Calculated properties

hybrid DFT (HSE06) predicts that a pair made of O-site S and O-site S (S_O–S_O) in monoclinic HfO2 (charge -1, spin 1/2, on the O site with 3 Hf at a mean 2.08 Å and the O site with 3 Hf at a mean 2.08 Å, about C1 symmetry, nucleus: Hf with 7 O at 2.07 to 2.29 Å, 3.09 Å from the atom with the most spin) (remark: hardly checked against measurements for such a metal; the orbital term is left out, and may be large; the isotropic part lacks core polarization) has a principal ¹⁷⁷Hf hyperfine value (smallest in size) of -1.02 MHz, a principal ¹⁷⁷Hf hyperfine value (middle in size) of -16.3 MHz and a principal ¹⁷⁷Hf hyperfine value (largest in size) of -21.5 MHz.